Compound & Space group & System & Theory & Remark & Formation energy [eV] \\
\hline
orthorhombic SrTcO$_3$ & Imma, no. 74 & point defect V$_{\mathrm{Sr}}^{×}$, 30 atoms per supercell, pure elements as reference & DFT (PBEsol) & - & 3.98 \\
Ga6Te3Se2S & Cm & neutral Ga vacancy (site 2 of 6), 36-atom cell, from the pure elements & r2SCAN+D3(BJ) & - & 2.38 \\
triclinic Sn$_5$Ge$_6$Si$_5$ & P1, no. 1 & point defect Sn$_{\mathrm{Ge}}^{×}$ (site 5 of 6), 32 atoms per supercell, pure elements as reference & r2SCAN meta-GGA & - & 0.03 \\
orthorhombic In$_4$GaAl$_3$Sb$_8$ & Fmm2, no. 42 & point defect Al$_{\mathrm{In}}^{×}$, 32 atoms per supercell, pure elements as reference & TM & doubtful: it includes the strain energy of another functional's geometry & 0.04 \\
Ni5InTe & P4/mmm & neutral In vacancy, 28-atom cell, from the pure elements & DFT-LDA & doubtful: it includes the strain energy of another functional's geometry & 3.12 \\
monoclinic Sn$_4$S$_3$Se$_3$Te$_2$ & Pm, no. 6 & point defect V$_{\mathrm{Sn}}^{×}$ (next to 2 S and 4 Se), 24 atoms per supercell, pure elements as reference & MACE-MPA-0 (machine-learned potential) & doubtful: it includes the strain energy of another functional's geometry & 3.05 \\
tetragonal YGaAl$_6$N$_8$ & P-42m, no. 111 & point defect V$_{\mathrm{Al}}^{×}$ (site 2 of 3), 32 atoms per supercell, pure elements as reference & DFT-LDA & doubtful: it includes the strain energy of another functional's geometry & 8.95 \\
tetragonal FePt$_9$Ga$_2$ & P4/mmm, no. 123 & point defect Ga$_{\mathrm{Pt}}^{×}$ (site 3 of 4), 48 atoms per supercell, pure elements as reference & PET-OMat-S (machine-learned potential) & not the ground state & -0.72 \\
orthorhombic In$_2$GaN$_3$ & C222$_1$, no. 20 & point defect V$_{\mathrm{Ga}}^{×}$, 24 atoms per supercell, pure elements as reference & HSE06 hybrid DFT & doubtful: it includes the strain energy of another functional's geometry & 7.71 \\
tetragonal Ti$_{12}$ZnGa$_3$ & P4/mmm, no. 123 & point defect V$_{\mathrm{Ti}}^{×}$ (site 2 of 5), 32 atoms per supercell, pure elements as reference & r2SCAN+SOC & - & 1.77 \\
Sn3As2Se6 & P-3 & neutral As-on-Sn antisite (8-fold site), 33-atom cell, from the pure elements & DFT (PBEsol) & - & 1.53 \\
Nb4ZnAlC2 & P-6m2 & neutral Nb vacancy (site 1 of 2), 32-atom cell, from the pure elements & r2SCAN meta-GGA & - & 3.94 \\
HgZn3SSe3 & P1 & neutral Se interstitial, 32-atom cell, from the pure elements & HSE06 hybrid DFT & - & 1.99 \\
monoclinic Ga$_2$AlNP$_2$ & Cm, no. 8 & point defect Ga$_{\mathrm{i}}^{×}$, 36 atoms per supercell, pure elements as reference & SG4 & doubtful: it includes the strain energy of another functional's geometry & 0.92 \\
WMoAs2Br2 & #156 & neutral vacant As site (next to 3 W), relative to the pure elements, supercell of 24 atoms & rev-vdW-DF2 & - & 2.79 \\
cubic ScRhCoIn & F-43m, no. 216 & point defect V$_{\mathrm{Sc}}^{×}$, 32 atoms per supercell, pure elements as reference & r2SCAN meta-GGA & - & 4.24 \\